{"formula": "TiSi2O6", "sg": "C222", "case": "neutral vacancy on the titanium sublattice, 36-atom cell", "xc": "DFT-LDA", "net spin moment of the cell [μB]": 4, "largest spin moment on one atom [μB]": 0.909}
{"formula": "BaSrCaMoO6", "sg": "F-43m", "xc": "GGA-PBE", "energy of mixing from Ba2CaMoO6 and Sr2CaMoO6 in the Fm-3m structure [meV/atom]": 2.460}
{"formula": "In4TeS3", "sg": "Pm", "xc": "GGA-PBE", "lattice constant a [Å]": 5.085, "lattice constant b [Å]": 4.125, "lattice constant c [Å]": 10.93, "density [g/cm³]": 4.949, "mean distance to the nearest neighbour [Å]": 2.595, "mean distance from Te to its 3 nearest neighbours [Å]": 2.861}
{"formula": "chalcopyrite MgGeAs2", "xc": "r²SCAN", "bulk modulus [GPa]": 60}
{"formula": "BaAlSi", "sg": "P-6m2", "xc": "r²SCAN", "energy of formation [eV/atom]": -0.47}
{"formula": "Be2TaVB2", "sg": "P-6m2", "case": "manganese substituting for vanadium, 1 in 4", "xc": "GGA-PBEsol", "density of states within about 0.4 eV of the Fermi level [states/eV per atom]": 0.259, "spin polarisation near the Fermi level [%]": 17.42, "net spin moment of the cell [μB]": 1.071, "largest spin moment on one atom [μB]": 1.191}
{"formula": "Y6FeCu3", "sg": "P-6", "xc": "GGA-PBE", "net moment [μB/atom]": 0.05}
{"formula": "InTe", "sg": "P-6m2", "case": "sheet, 2 layers", "xc": "PBE+D3(BJ)", "ionization energy [eV]": 5.04}
{"formula": "GaAlPSb (11-20)", "sg": "R3m", "case": "4.1 Å film", "xc": "PBE+D3", "ionization energy [eV]": 5.36}
{"formula": "WMoGe2Si2", "sg": "Amm2", "xc": "GGA-PBE", "density of states within about 0.4 eV of the Fermi level [states/eV per atom]": 0.202}
{"formula": "YAlO3 (11-20)", "sg": "R-3c", "case": "10.6 Å film", "xc": "GGA-PBEsol", "remark": "doubtful: it includes the strain energy of another functional's geometry", "surface energy [J/m2]": 1.53}
{"formula": "SiGe", "sg": "Amm2", "case": "cobalt substituting for silicon (next to 4 Ge), under -1.2% of biaxial strain in the (100) plane ({110} on the underlying cubic axes), 1 in 16", "xc": "GGA-PBE", "remark": "doubtful: the moment doesn't fit the electron count, so bands are partly filled on this k-mesh", "calculated gap between filled and empty levels [eV]": 0.000}
{"formula": "rhombohedral MoS2", "case": "free-standing 2D crystal, 1 layer", "xc": "PBE0@PBE", "electron affinity [eV]": 3.46, "experiment": "MoS2 (P63/mmc): electron affinity = 4 eV"}
{"formula": "MgHg2", "sg": "I4/mmm", "xc": "SevenNet-0 (machine-learned potential)", "remark": "doubtful: it relaxed to a cell whose proportions differ from the given one's by over 8%", "energy of formation [eV/atom]": -0.12, "experiment": "formation enthalpy = -60.5 kJ/mol (298 K, Knudsen effusion mass spectrometry)"}
{"formula": "L12 FePd3 (111)", "case": "8.8 Å film", "xc": "PET-OMat-S (machine-learned potential)", "surface energy [J/m2]": 1.43}
{"formula": "Sb4Se3S3", "sg": "P2/m", "case": "free-standing 2D crystal, 1 layer", "xc": "PBE+D3(BJ)", "cleavage energy [J/m2]": 0.38}
{"formula": "theta-Al2O3 (001)", "case": "10.9 Å film", "xc": "GGA-PBEsol", "ionization energy [eV]": 6.64}
{"formula": "Cd3Hg3SSe5", "sg": "P3m1", "case": "neutral S interstitial, 36-atom cell, from the pure elements", "xc": "PET-OMat-S (machine-learned potential)", "defect formation energy [eV]": 1.24}
{"formula": "YScTaNbO8", "sg": "P2", "xc": "MACE-MPA-0 (machine-learned potential)", "bulk modulus [GPa]": 135}
{"formula": "PtCu2Al2", "sg": "C2/m", "xc": "EAM (force field)", "lowest optical phonon at the zone centre (negative if imaginary) [cm⁻¹]": 109.7}
{"formula": "Cd5S2SeTe2 (11-20)", "sg": "R3m", "case": "6.5 Å film", "xc": "GGA-PBEsol", "mean distance to the nearest neighbour [Å]": 2.592, "distance between the film's outermost nuclei [Å]": 5.144, "shortest distance between two atoms [Å]": 2.457}
{"formula": "1T-PtSSe", "case": "neutral vacancy on the platinum sublattice, 27-atom cell, from the pure elements", "xc": "PET-MAD-S 1.6 (machine-learned potential)", "remark": "doubtful: it includes the strain energy of another functional's geometry", "defect formation energy [eV]": 2.49}
{"formula": "Ga4AlAs5 (100)", "sg": "I-4", "case": "13.6 Å film", "xc": "GGA-PBE", "calculated smallest direct gap [eV]": 1.019, "experiment": "Al0.2Ga0.8As (alloy, F-43m): band gap = 1.7 eV (film, host layers of quantum well solar cell)"}
{"formula": "Sb2SSeTe", "case": "neutral Te vacancy (3-fold site) in a sheet, 20-atom cell", "xc": "MS2", "remark": "doubtful", "ionization energy [eV]": 5.01}
{"formula": "TiNbRu2", "sg": "Fm-3m", "case": "neutral vacancy on the niobium sublattice, 32-atom cell", "xc": "GGA-PBE", "mean outward shift of the defect site's first shell of neighbours [Å]": -0.002, "largest shift of a host atom [Å]": 0.106}
{"formula": "MgCdZn2S4 (11-20)", "sg": "P3m1", "case": "7.8 Å film", "xc": "GGA-PBEsol", "electron affinity [eV]": 3.72}
{"formula": "Ga4As3P", "sg": "P-43m", "xc": "DFT-LDA", "volume [Å³/atom]": 21.8}
{"formula": "GeSi3O8", "sg": "Cmmm", "case": "neutral vacancy on the silicon sublattice (site 1 of 2), 24-atom cell", "xc": "GGA-PBE", "remark": "doubtful: the moment doesn't fit the electron count, so bands are partly filled on this k-mesh", "net spin moment of the cell [μB]": 3.656, "largest spin moment on one atom [μB]": 0.434}
{"formula": "YTaO4", "sg": "P2_1", "case": "neutral interstitial yttrium, 24-atom cell, from the pure elements", "xc": "rev-vdW-DF2", "remark": "doubtful: it includes the strain energy of another functional's geometry", "defect formation energy [eV]": 3.23}
{"formula": "Mg2GeSiO6", "sg": "R3", "xc": "PBE+D3(BJ)", "mean electron mass [m_e]": 0.39}
{"formula": "CuAu2 (001)", "sg": "C2/c", "case": "6.8 Å film", "xc": "GGA-PBEsol", "work function [eV]": 5.15}
{"formula": "MnVP2", "sg": "Pmn2_1", "xc": "GGA-PBEsol", "volume [Å³/atom]": 12.0}